Simulation summary

[RPBE] N3≡Ga• dangling bond near the SiO₂/GaN polar-face interfaces, 0.7 Å into the GaN from interface 1, the Ga face, (0001), of GaN against SiO2, total charge 0, reaction: among the atoms of Ga• + H2S, a step that breaks Ga-O, Ga-O and S-H and forms Ga-H and Ga-S (remark: one path at one site in one model; not checked against measurements): EIS relative to neutral DB + H₂S(g) = 1.64 eV, EFS relative to neutral DB + H₂S(g) = 0.61 eV
[HISS] SiO2 on Si0.75Ge0.25(001) strained to Si, Si dangling bond (backed by two Si and one Ge, a model of the Pb1 centre) near the interface, 1.0 Å into the Si0.75Ge0.25 from interface 1, total charge 0, reaction: Si• + H2S → Si-SH + H (remark: one path at one site in one model; the bonds that change differ from those named; an end point may not be fully relaxed; not checked against measurements): EIS relative to neutral DB + H₂S(g) = 0.28 eV, apparent activation energy relative to the separated neutral dangling bond and gas-phase H₂S = 1.95 eV, EFS relative to neutral DB + H₂S(g) = 1.76 eV